First-principles data

Task: estimate the r²SCAN+rVV10 result for an Al atom (bonded to 3 C, and to O of the surface) of intact adsorbed AlEt3 on Ru(0001), with a quarter layer of O in hcp hollows (2×2) (coverage 0.99 per nm²).
Answer: Al–C bond length 2.00 angstrom, Al–O bond length to the surface 1.87 angstrom and z coordinate relative to the highest non-hydrogen atom of the slab without adsorbate 1.9 angstrom

Task: estimate the r²SCAN+rVV10 result for an Al atom (in CH3Al; bonded to C, and to 4 W of the surface) of reacted AlMe3 (split into CH3Al (on W) and 2 × CH3 (on W)) on bare W(110) surface (areal coverage of 0.88 per square nanometer) (remark: other products may be lower).
Answer: Al–C bond length 1.96 angstrom, d_min(Al_ads–W_surf) 2.61 angstrom, longest Al–W bond length to the surface 3.05 angstrom and z coordinate relative to the highest non-hydrogen atom of the slab without adsorbate 2.1 angstrom

Task: estimate the r²SCAN+rVV10 result for an Al atom (bonded to 2 C and Cl) of gaseous chlorodimethylaluminium (AlMe2Cl) (free molecule).
Answer: Al–C bond length 1.94 angstrom and Al–Cl bond length 2.11 angstrom

Q: What does r²SCAN+rVV10 give for an Al atom (bonded to 2 C and 2 Cl; one of 2 alike) of gaseous chlorodimethylaluminium dimer ([AlMe2Cl]2) (free molecule)?
A: The Al–C bond length is 1.94 angstrom and the Al–Cl bond length is 2.31 angstrom.

Q: What does r²SCAN+rVV10 give for an Al atom (in CH3AlCl; bonded to C and Cl, and to 2 O of the surface) of reacted AlMe2Cl (split into CH3AlCl (on O) and CH3 (on Si)) on SiO2 (amorphous, 4.1 surface F per nm²) (areal coverage of 0.69 per square nanometer) (remark: one small patch, and a learned potential made the glass; the surface is metastable, as it has a lower form; other products may be lower)?
A: The Al–C bond length is 1.93 angstrom, the Al–Cl bond length is 2.13 angstrom, the d_min(Al_ads–O_surf) is 1.74 angstrom, the longest Al–O bond length to the surface is 2.06 angstrom and the z coordinate relative to the highest non-hydrogen atom of the slab without adsorbate is -0.4 angstrom.

Task: estimate the r²SCAN+rVV10 result for an Al atom (in CH3Al; bonded to C, and to 3 O of the surface) of reacted AlHMe2 (split into CH3Al (on O), H (on Al) and CH3 (on Al)) on bare alpha-Al2O3 (0001) (areal coverage of 0.73 per square nanometer) (remark: other products may be lower).
Answer: Al–C bond length 1.92 angstrom, d_min(Al_ads–O_surf) 1.81 angstrom, longest Al–O bond length to the surface 1.86 angstrom and z coordinate relative to the highest non-hydrogen atom of the slab without adsorbate 1.0 angstrom

Task: estimate the r²SCAN+rVV10 result for an Al atom (bonded to 2 C and Cl, and to N of the surface) of intact adsorbed AlMe2Cl on AlN(0001), with NH2 on three in four of the top Al atoms and NH3 on the rest (coverage 1.00 per nm²) (remark: the slab has an unscreened polarization field).
Answer: Al–C bond length 1.97 angstrom, Al–Cl bond length 2.20 angstrom, Al–N bond length to the surface 2.03 angstrom and z coordinate relative to the highest non-hydrogen atom of the slab without adsorbate 2.1 angstrom

Q: What does r²SCAN+rVV10 give for an Al atom (in C4H10Al; bonded to 2 C, and to Ge of the surface) of reacted AlEt3 (split into C4H10Al (on Ge) and C2H5 (on Si)) on bare Si0.5Ge0.5(100), with buckled dimers (p(2×2)) (coverage 0.82 per nm²) (remark: one random arrangement of the alloy; other products may be lower)?
A: The Al–C bond length is 1.96 angstrom, the Al–Ge bond length to the surface is 2.45 angstrom and the z coordinate relative to the highest non-hydrogen atom of the slab without adsorbate is 1.5 angstrom.